Compound	Case	Method	Remark	Result
La40O60 glass	native O interstitial	HSE	this method missed its lab check; a learned potential made the glass; only 2 of 4 sites gave a value; often inside a band	std. dev. over sites, vertical level vs. VBM, 0 → +1 0.04 eV
In–Ga–Zn–O glass (14.3 at.% In, 14.3 at.% Ga, 14.3 at.% Zn and 57.1 at.% O)	Cl interstitial defect (Cl_{i})	HSE	this method missed its lab check; a learned potential made the glass; often inside a band	std. dev. over sites, vertical level vs. VBM, 0 → -1 0.36 eV
Ti33.33O66.67 glass	native Ti interstitial	HSE	this method missed its lab check; a learned potential made the glass	std. dev. over sites, vertical level vs. VBM, +3 → +4 0.19 eV
Si40N40O20 glass	Ru on the Si site	HSE	this method missed its lab check in oxides; a learned potential made the glass	std. dev. over sites, vertical level vs. VBM, +2 → +1 0.10 eV; std. dev. over sites, vertical level vs. VBM, +1 → 0 0.50 eV; std. dev. over sites, vertical level vs. VBM, 0 → +1 0.13 eV; std. dev. over sites, vertical level vs. VBM, 0 → -1 0.64 eV; std. dev. over sites, vertical level vs. VBM, -1 → 0 0.46 eV; std. dev. over sites, vertical level vs. VBM, -1 → -2 0.43 eV
Hf33.33O66.67 glass	Os on the Hf site	HSE	this method missed its lab check; a learned potential made the glass	std. dev. over sites, vertical level vs. VBM, +2 → +1 0.34 eV; std. dev. over sites, vertical level vs. VBM, +1 → +2 0.21 eV; std. dev. over sites, vertical level vs. VBM, +1 → 0 0.13 eV; std. dev. over sites, vertical level vs. VBM, 0 → +1 0.17 eV; std. dev. over sites, vertical level vs. VBM, 0 → -1 0.19 eV; std. dev. over sites, vertical level vs. VBM, -1 → 0 0.24 eV
amorphous SiO2	P on O's site	HSE	this method missed its lab check; a learned potential made the glass; HSE06 spreads holes too much in silica	std. dev. over sites, vertical level vs. VBM, +1 → 0 0.51 eV; std. dev. over sites, vertical level vs. VBM, 0 → +1 0.28 eV; std. dev. over sites, vertical level vs. VBM, 0 → -1 0.13 eV; std. dev. over sites, vertical level vs. VBM, -1 → 0 0.17 eV
Al40O60 glass	Si on the O site	HSE	this method missed its lab check; a learned potential made the glass	std. dev. over sites, vertical level vs. VBM, +1 → +2 0.57 eV; std. dev. over sites, vertical level vs. VBM, +1 → 0 0.56 eV; std. dev. over sites, vertical level vs. VBM, 0 → +1 0.47 eV; std. dev. over sites, vertical level vs. VBM, -1 → 0 0.52 eV; std. dev. over sites, vertical level vs. VBM, -2 → -1 0.24 eV
Si42.86N57.14 glass	Sr on the Si site	HSE	this method missed its lab check in oxides; a learned potential made the glass	std. dev. over sites, vertical level vs. VBM, -1 → -2 0.49 eV
Hf18.18Si18.18O45.45N18.18 glass	As on the Si site	HSE	this method missed its lab check in oxides; a learned potential made the glass	std. dev. over sites, vertical level vs. VBM, 0 → +1 0.61 eV; std. dev. over sites, vertical level vs. VBM, 0 → -1 0.56 eV
La18.18Si18.18O63.64 glass	Ca on the La site	HSE	this method missed its lab check; a learned potential made the glass; only 3 of 6 sites gave a value	std. dev. over sites, vertical level vs. VBM, 0 → -1 0.42 eV
Si36.36O45.45N18.18 glass	Co on the Si site	HSE	this method missed its lab check in oxides; a learned potential made the glass; HSE06 spreads holes too much in silica	std. dev. over sites, vertical level vs. VBM, 0 → -1 0.53 eV; std. dev. over sites, vertical level vs. VBM, -1 → -2 0.42 eV; std. dev. over sites, vertical level vs. VBM, -2 → -1 0.49 eV
Zr18.18Al18.18O63.64 glass	Ce on the Zr site	HSE	this method missed its lab check; a learned potential made the glass; only 2 of 6 sites gave a value	std. dev. over sites, vertical level vs. VBM, +1 → 0 0.28 eV
amorphous Y2O3	interstitial Na	HSE	this method missed its lab check; a learned potential made the glass; only 2 of 6 sites gave a value	std. dev. over sites, vertical level vs. VBM, 0 → +1 0.21 eV
Al50N50 glass	interstitial C atom	HSE	this method missed its lab check in oxides; a learned potential made the glass; only 2 of 6 sites gave a value	std. dev. over sites, vertical level vs. VBM, 0 → -1 0.29 eV
La18.18Hf18.18O63.64 glass	Si on the Hf site	HSE	this method missed its lab check; a learned potential made the glass	std. dev. over sites, vertical level vs. VBM, -2 → -1 0.27 eV
Zr33.33O66.67 glass	Zn on the Zr site	HSE	this method missed its lab check; a learned potential made the glass	std. dev. over sites, vertical level vs. VBM, -1 → -2 0.33 eV; std. dev. over sites, vertical level vs. VBM, -2 → -1 0.19 eV
amorphous Ga2O3	Te on Ga's site	HSE	this method missed its lab check; a learned potential made the glass; only 2 of 6 sites gave a value	std. dev. over sites, vertical level vs. VBM, +3 → +2 0.06 eV
Sn33.33O66.67 glass	W on the Sn site	HSE	this method missed its lab check; a learned potential made the glass	std. dev. over sites, vertical level vs. VBM, +1 → +2 0.38 eV
amorphous SrTiO3	Nb on Ti's site	HSE	this method missed its lab check; a learned potential made the glass; only 2 of 6 sites gave a value	std. dev. over sites, vertical level vs. VBM, -1 → 0 0.14 eV
Hf12.5Al25O62.5 glass	S on the Al site	HSE	this method missed its lab check; a learned potential made the glass; only 2 of 6 sites gave a value	std. dev. over sites, vertical level vs. VBM, +1 → +2 0.19 eV
Hf16.67Si16.67O66.67 glass	Fe on the Si site	HSE	this method missed its lab check; a learned potential made the glass	std. dev. over sites, vertical level vs. VBM, +1 → 0 1.31 eV; std. dev. over sites, vertical level vs. VBM, 0 → -1 0.29 eV; std. dev. over sites, vertical level vs. VBM, -1 → 0 0.16 eV; std. dev. over sites, vertical level vs. VBM, -1 → -2 0.43 eV; std. dev. over sites, vertical level vs. VBM, -2 → -1 0.62 eV; std. dev. over sites, vertical level vs. VBM, -3 → -2 0.29 eV
In40O60 glass	Se on the O site	HSE	this method missed its lab check; a learned potential made the glass	std. dev. over sites, vertical level vs. VBM, +1 → +2 0.16 eV; std. dev. over sites, vertical level vs. VBM, 0 → +1 0.16 eV
amorphous Al2SiO5	P on Si's site	HSE	this method missed its lab check; a learned potential made the glass; HSE06 spreads holes too much in silica; often inside a band	std. dev. over sites, vertical level vs. VBM, 0 → -1 0.52 eV
Ta28.57O71.43 glass	interstitial Au atom	HSE	this method missed its lab check; a learned potential made the glass; often inside a band	std. dev. over sites, vertical level vs. VBM, +2 → +3 0.34 eV
Mg14.29Al28.57O57.14 glass	Te on the Al site	HSE	this method missed its lab check; a learned potential made the glass; often inside a band	std. dev. over sites, vertical level vs. VBM, +2 → +3 0.56 eV; std. dev. over sites, vertical level vs. VBM, +1 → +2 0.16 eV; std. dev. over sites, vertical level vs. VBM, +1 → 0 0.23 eV
Zr16.67Si16.67O66.67 glass	vacancy on the O site	HSE	this method missed its lab check; a learned potential made the glass; only 2 of 6 sites gave a value	std. dev. over sites, vertical level vs. VBM, 0 → -1 0.05 eV
amorphous GeO2	P on O's site	HSE	this method missed its lab check; a learned potential made the glass; often inside a band	std. dev. over sites, vertical level vs. VBM, 0 → -1 0.26 eV
Al42.86O42.86N14.29 glass	interstitial Cl atom	HSE	this method missed its lab check in oxides; a learned potential made the glass	std. dev. over sites, vertical level vs. VBM, 0 → -1 0.44 eV